DFT results

1. InAl2GaO6 (Cm): DFT-LDA (remark: doubtful: it includes the strain energy of another functional's geometry) mixing energy relative to InAl3O6 and InGa3O6 in the Cm structure 15.77 meV atom⁻¹